CsNi₂S₃ [P3̄m1] was studied in r2SCAN shifted to the HSE06 gap, where its static index of refraction (electronic only) equals 2.93, its ε_inf equals 8.61, its refractive index at 589 nm equals 3.28, its long-wavelength Δn equals 0.843, its birefringence at 589 nm equals 0.865 and its photon energy at which the direct absorption coefficient reaches 1 μm⁻¹ equals 1.54 eV. Co₈Al [I4/mmm] was studied in r²SCAN, where its D(EF) equals 0.57 per eV per atom. Mg2Ni3Ga [P63/mmc] was studied in r²SCAN, where its colour parameter L* equals 81, its a* (CIELAB colour) equals 2, its CIELAB yellow-blue coordinate b* equals 12 and its chroma C* equals 12. RbTlPbF₄ [I4mm] was studied in r²SCAN, where its electron band mass equals 0.74 m_e. Within r²SCAN, La₅Ru₂Ge [I4/mcm] is found to have an optical reflectivity R at 450 nm of 57 %, an optical reflectivity R at 550 nm of 59 %, an optical reflectivity R at 633 nm of 58 % and an optical reflectivity R at 650 nm of 58 %. Cs₃Ac₂NpSe₆ [C2/m] was studied in r2SCAN+rVV10, where its Np–Se nearest-neighbor distance equals 2.99 Å, its Ac–Se nearest-neighbor distance equals 3.12 Å and its Cs–Se nearest-neighbor distance equals 3.60 Å. K3FeO3 [C2/m] was studied in r2SCAN+U, where its hole effective mass along b equals 5.5 m_e, its mh at 16° to the (100) plane normal equals 16 m_e and its effective mass of holes at 16° to the c-axis equals 33 m_e. Within r2SCAN+U, K₆CoF₈ [R3̄m] is found to have a magnetization M of 0.20 μB per atom. Within r2SCAN+U+rVV10, Cs₂MnAuCl₆ [I4/mmm] is found to have a ΔEf of -1.57 eV/atom. LiNiAlF₆ [P4₂nm] was studied in r2SCAN+U, where its electron density-of-states effective mass equals 49 m_e, its effective density of states in the conduction band at 300 K equals 8.7e+21 cm^-3, its separation between the lowest conduction band and the next one of the same spin equals 0.00 eV, its density of states effective mass of holes equals 27 m_e, its effective DOS Nv (T = 300 K) equals 3.5e+21 cm^-3 and its spacing between the uppermost valence band and the next one of like spin equals 0.00 eV. murchisite (Cr5S6) [P-31c] was studied in r²SCAN, where its mean atoms-in-molecules (AIM) charge on Cr equals 1.29 e and its mean atoms-in-molecules (AIM) charge on S equals -1.08 e. CsNa₂CeBr₆ [R3] was studied in r2SCAN+U, where its site-resolved magnetic moment (Ce) equals 1.01 μB. manganese aluminum [Pmma] was studied in r²SCAN, where its Mn–Al nearest-neighbor distance equals 2.65 Å. VPd₂Cu₂ [C2/m] was studied in r²SCAN, where its maximum ρλ over the transport axes equals 48.4 ×10⁻¹⁶ Ω m². Within r²SCAN, CaY2Zn2 [Cmcm] is found to have a D(EF) of 0.69 per eV per atom. Tl₂Cr₂GeS₆ [C2/m] was studied in HSE, where its theoretical energy gap equals 1.37 eV.